formula; space group; case; functional; result
B₅GaN₃Sb₃; C2, No. 5; -; HSE06@PBE; theoretical minimum direct energy gap 1.351 eV
In2NAs; P3m1; -; DFT (r2SCAN); average DOS within approximately ±0.2 eV of the Fermi level 0.167 states/eV per atom
PbSi; F4̄3m, No. 216; -; PET-OMAD-S (machine-learned potential); E_f 0.5 eV atom⁻¹
BaF₂I₂Pb; R3̄m, No. 166; -; DFT (PBE); E_f -1.9 eV atom⁻¹
Co₂Fe₂MnNi₇; Amm2, No. 38; (001) plane strained biaxially by -2.4%; SevenNet-0 (machine-learned potential); mean atomic volume 11 Å3/atom
InO₆ScZn₃; R3m, No. 160; -; DFT (PBEsol); directional harmonic mean hole mass ⟨1/m_h*⟩⁻¹ 1.085 mₑ
HfTa2C3; I4/mmm; -; MACE-MPA-0 (machine-learned potential); "elastic tensor component C44 206.8 GPa; Hill-averaged Poisson ratio 0.225; longitudinal sound speed in the polycrystalline material 6.872 km s⁻¹; speed of sound (shear waves, polycrystal) 4.093 km s⁻¹; Debye temperature from elastic constants 596.4 K"
yttrium niobate; P2/c, No. 13; (001) plane strained biaxially by +0.8%; PET-MAD-S 1.6 (machine-learned potential); "strain-induced change in total energy 1.325 meV per atom; mean in-plane normal stress in the tension-positive convention 2.139 GPa"